Calculated properties

Crystal, System, Functional, Remark, Result
gaseous GaCl2(NSi2H6), name: dichloro(disilylamido)gallium, ωB97M-V//ωB97X-D3(BJ), -, IP_vert 10.05 eV
gaseous Pd(O2CH), name: (formato)palladium, PBE0-D3(BJ)//ωB97X-D3(BJ), not checked against measurements, IP_vert 9.34 eV; adiabatic IP 9.06 eV; adiabatic electron affinity including structural rearrangement of the anion 1.46 eV; VDE of the rearranged anion 1.95 eV
gaseous (CF3)2CO, name: hexafluoroacetone, PBE0-D3(BJ)//ωB97X-D3(BJ), -, IP_vert 11.69 eV; adiabatic IP 11.04 eV
gaseous AlCl(SMe), name: chloro(methanethiolato)aluminium, CCSD(T)//ωB97X-D3(BJ), not checked against measurements, IP_vert 8.16 eV; adiabatic IP 7.25 eV; vertical electron affinity EA_v 1.60 eV; adiabatic electron affinity 2.12 eV; anion vertical electron detachment energy (VEDE) 2.54 eV
gaseous FeF(CO), name: carbonylfluoroiron, PBE0-D3(BJ)//ωB97X-D3(BJ), "not checked against measurements; not a one-electron transition, so may not be a spectrum's first strong band", IP_vert 8.85 eV
gaseous SiMe3(nPr), name: trimethyl(propyl)silane, CCSD(T)//ωB97X-D3(BJ), not checked against measurements, IP_vert 9.96 eV; adiabatic IP 8.93 eV
gaseous PO2I, name: iododioxophosphorus, PBE0-D3(BJ)//ωB97X-D3(BJ), not checked against measurements, IP_vert 10.79 eV; adiabatic IP 10.62 eV; vertical electron affinity EA_v 1.08 eV; adiabatic electron affinity 2.44 eV; anion vertical electron detachment energy (VEDE) 3.48 eV
gaseous MoCp(OH), name: (cyclopentadienyl)(hydroxo)molybdenum, CCSD(T)//ωB97X-D3(BJ), not checked against measurements, IP_vert 6.35 eV; adiabatic IP 6.18 eV; adiabatic electron affinity 0.49 eV; anion vertical electron detachment energy (VEDE) 0.48 eV
gaseous GaMe(OH)2, name: dihydroxo(methyl)gallium, CCSD(T)//ωB97X-D3(BJ), not checked against measurements, IP_vert 11.17 eV; adiabatic IP 10.07 eV; adiabatic electron affinity 0.15 eV; anion vertical electron detachment energy (VEDE) 1.18 eV
gaseous disilazane, -, r²SCAN-D4//ωB97X-D3(BJ), this method's mean absolute error is over its lab check's limit, IP_vert 9.36 eV
gaseous AlH(tBu), name: (tert-butyl)hydridoaluminium, ωB97M-V//ωB97X-D3(BJ), not checked against measurements, IP_vert 6.94 eV; vertical electron affinity EA_v 0.79 eV; adiabatic electron affinity 1.16 eV; anion vertical electron detachment energy (VEDE) 1.39 eV
gaseous GeMe3(vinyl), name: trimethyl(vinyl)germane, ωB97M-V//ωB97X-D3(BJ), not checked against measurements, IP_vert 9.58 eV; adiabatic IP 8.93 eV
gaseous ClF5, name: chlorine pentafluoride, r²SCAN-D4//ωB97X-D3(BJ), not checked against measurements, IP_vert 12.99 eV; adiabatic IP 12.47 eV; vertical electron affinity EA_v 1.15 eV; adiabatic electron affinity 4.26 eV; anion vertical electron detachment energy (VEDE) 5.70 eV
gaseous ZnMe(CF3), name: methyl(trifluoromethyl)zinc, r²SCAN-D4//ωB97X-D3(BJ), this method's mean absolute error is over its lab check's limit, IP_vert 9.98 eV
gaseous Ru(PhEt)(cod), "name: (1,5-cyclooctadiene)(ethylbenzene)ruthenium", ωB97M-V//ωB97X-D3(BJ), not checked against measurements, IP_vert 6.63 eV; adiabatic IP 5.98 eV
gaseous HfCp2F, name: bis(cyclopentadienyl)fluorohafnium, B2GP-PLYP-D3(BJ)//ωB97X-D3(BJ), not checked against measurements, IP_vert 5.81 eV; adiabatic IP 5.78 eV; adiabatic electron affinity 0.24 eV; anion vertical electron detachment energy (VEDE) 0.32 eV
gaseous RuBr4, name: ruthenium tetrabromide, r²SCAN-D4//ωB97X-D3(BJ), not checked against measurements, IP_vert 8.60 eV; adiabatic IP 8.64 eV; vertical electron affinity EA_v 2.77 eV
gaseous P(NMe2)2, name: bis(dimethylamido)phosphorus, B2GP-PLYP-D3(BJ)//ωB97X-D3(BJ), not checked against measurements, IP_vert 5.99 eV; adiabatic IP 5.40 eV; adiabatic electron affinity 0.52 eV; anion vertical electron detachment energy (VEDE) 0.95 eV
gaseous AlMe(OH2), name: aqua(methyl)aluminium, ωB97M-V//ωB97X-D3(BJ), not checked against measurements, IP_vert 6.86 eV; adiabatic IP 6.58 eV
gaseous Sn(OMe)3, name: trimethoxotin, CCSD(T)//ωB97X-D3(BJ), not checked against measurements, IP_vert 8.34 eV; adiabatic IP 7.52 eV; vertical electron affinity EA_v 2.36 eV; adiabatic electron affinity 3.15 eV; anion vertical electron detachment energy (VEDE) 3.79 eV
gaseous Ga(NCO)2, name: bis(isocyanato)gallium, ωB97M-V//ωB97X-D3(BJ), not checked against measurements, IP_vert 9.13 eV; adiabatic IP 7.99 eV; vertical electron affinity EA_v 2.48 eV; adiabatic electron affinity 3.23 eV; anion vertical electron detachment energy (VEDE) 3.90 eV
gaseous OsCl4, name: osmium tetrachloride, PBE0-D3(BJ)//ωB97X-D3(BJ), not checked against measurements; a ground state's spin is unsure, IP_vert 9.79 eV; adiabatic IP 8.94 eV; vertical electron affinity EA_v 3.50 eV; adiabatic electron affinity 3.89 eV
gaseous CBr2, name: dibromomethylene, CCSD(T)//ωB97X-D3(BJ), -, IP_vert 9.52 eV; adiabatic IP 8.84 eV
gaseous GaMe2Et, name: ethyldimethylgallium, PBE0-D3(BJ)//ωB97X-D3(BJ), -, IP_vert 8.88 eV